According to RPBE, ScLaY2Si4O14 [C2] (remark: doubtful: it includes the strain energy of another functional's geometry) has an energy of mixing from YScSi2O7 and YLaSi2O7 in the C2 structure of 19.94 meV/atom.